[r2SCAN meta-GGA] tetragonal Ba2Mn3O2Sb2 in No. 139: magnetic moment = 0.00 Bohr magnetons per atom
[r²SCAN+rVV10] SrPb3Se4 in Pm-3m: magnetic moment = 0.00 Bohr magnetons per atom
[r2SCAN meta-GGA] rhombohedral Lu2Mn3Ni14 in No. 166: magnetic moment = 0.92 Bohr magnetons per atom
[HSE06 hybrid DFT] rhombohedral LuO2Tl in No. 166: magnetic moment = 0.00 Bohr magnetons per atom
[DFT (PBE)] ThCr2Si2-type Co2NpSi2: magnetic moment = 0.00 Bohr magnetons per atom
[r²SCAN+U+rVV10] rhombohedral Cl6FeMo in No. 146: magnetic moment = 0.25 Bohr magnetons per atom
[r2SCAN meta-GGA] monoclinic B2Li5N4Na in No. 10: magnetic moment = 0.00 Bohr magnetons per atom
[r2SCAN meta-GGA] Re2O(PO4)2F in C2: magnetic moment = 0.00 Bohr magnetons per atom
[DFT (PBE)] hexagonal IrTaZn in No. 194: magnetic moment = 0.00 Bohr magnetons per atom
[r²SCAN+U+rVV10] tetragonal Cl2Cr in No. 140: magnetic moment = 0.00 Bohr magnetons per atom
[r2SCAN meta-GGA] Cs2GeI6 in Fm-3m: magnetic moment = 0.00 Bohr magnetons per atom
[r²SCAN+rVV10] monoclinic Se4Ta in No. 12: magnetic moment = 0.00 Bohr magnetons per atom